| crystal | symmetry | case | functional | remark | result |
|---|---|---|---|---|---|
| 2H-molybdenum disulfide | P6_3/mmc, No. 194 | complex of O substituting for S and Nb substituting for Mo, 2H polytype, at the measured lattice, charge -1, Cs symmetry, local vibrational mode: the 4th highest of 4, mostly of atoms other than the defect's O, in a phonon gap | r²SCAN | - | fraction of the mode's kinetic energy on a Mo atom 2.06 Å from the defect's O atom (larger fraction of 2 such atoms) 0.20; lesser of the fractional contributions to the mode kinetic energy from the 2 Mo neighbours 2.06 Å away from the O of the defect 0.19; kinetic energy distribution (KED) fraction for one niobium atom 2.08 Å from the defect's oxygen 0.18 |
| wurtzite GaN | P63mc | interstitial N next to interstitial N, charge 0, C1 symmetry, local vibrational mode: the 6th highest of 7 found about its light atoms, shared by the defect's N and N, in a phonon gap | r²SCAN | - | mode kinetic energy fraction on the second of the defect's two N atoms 0.32; fraction of the mode's kinetic energy on one of the two N atoms of the defect 0.20; fraction of the mode's kinetic energy on one N atom 1.36 Å from the defect N atom 0.11; kinetic energy distribution (KED) fraction for one gallium atom 1.95 Å from the defect's nitrogen 0.07; mode kinetic energy fraction on the larger contributor of 2 nearby Ga atoms 0.06; squared amplitude of the normalized mass-weighted eigenvector on a N atom close to the defect 0.04 |
| 4H-silicon carbide | - | complex of interstitial N and As substituting for Si, 4H polytype, charge +1, C1 symmetry, local vibrational mode: the 4th highest of 4, in a phonon gap | r²SCAN | - | kinetic energy distribution (KED) fraction for one silicon atom 1.72 Å from the defect's nitrogen 0.16; kinetic energy distribution (KED) fraction for one silicon atom 1.70 Å from the defect's nitrogen 0.16; fractional contribution of the defect's nitrogen atom to the kinetic energy of the mode 0.15; kinetic energy distribution (KED) fraction for one carbon atom 1.35 Å from the defect's nitrogen 0.14; squared amplitude of the normalized mass-weighted eigenvector on a C atom close to the defect 0.08 |
| wurtzite AlN | P63mc | Sc on Al's site next to interstitial N, charge 0, Cs symmetry, local vibrational mode: the only one, mainly a stretch of N-N | r²SCAN | - | fraction of the mode's kinetic energy on one N atom 1.35 Å from the defect N atom 0.50; fractional contribution of the defect's nitrogen atom to the kinetic energy of the mode 0.48; angle between the c axis and the displacement of the defect N atom 83 ° |
| α-quartz germanium dioxide | P3_121, No. 152 | complex of P substituting for Ge and Al substituting for Ge, charge 0, C1 symmetry, local vibrational mode: the 3rd highest of 12, mainly a stretch of O-P | r²SCAN | - | KE(O)/KE(mode) for O at 1.55 Å from defect P (higher ratio of 2 such atoms) 0.62; fractional contribution of the defect's phosphorus atom to the kinetic energy of the mode 0.17; fraction of the mode's kinetic energy on one O atom 1.50 Å from the defect P atom 0.05; mode kinetic energy fraction on O at 1.55 Å from the defect P atom (lower value of 2 such neighbors) 0.04 |
| indium phosphide | - | complex of interstitial H and B substituting for In, charge +1, C3v symmetry, local vibrational mode: the 3rd highest of 10, a bend or wag of H across its bond to P, 2-fold degenerate | r²SCAN | - | fractional contribution of the defect's hydrogen atom to the kinetic energy of the mode 0.92; kinetic energy distribution (KED) fraction for one phosphorus atom 1.42 Å from the defect's hydrogen 0.06 |
| orthorhombic disilicon dinitride oxide | Cmc2_1, No. 36 | complex of P substituting for Si and P substituting for Si, charge -2, C1 symmetry, local vibrational mode: the 2nd highest of 2, mostly of atoms other than the defect's P, in a phonon gap | r²SCAN | - | fraction of the mode's kinetic energy on one N atom 1.66 Å from the defect P atom 0.31; mode kinetic energy fraction on the larger contributor of 2 nearby Si atoms 0.17; fraction of the mode's kinetic energy on one N atom 1.53 Å from the defect P atom 0.11; modal KE fraction (nearby Si, lower value of 2) 0.09; fractional contribution of the defect's phosphorus atom to the kinetic energy of the mode 0.08; fraction of the mode's kinetic energy on one N atom 1.70 Å from the defect P atom 0.07 |
| gallium arsenide | - | complex of interstitial H and the As vacancy, charge 0, Cs symmetry, local vibrational mode: the highest of 3, mainly a stretch of Ga-H | r²SCAN | the cell may be too small | fractional contribution of the defect's hydrogen atom to the kinetic energy of the mode 0.99; vibration angle of the defect's H atom from a ⟨111⟩ direction 7 ° |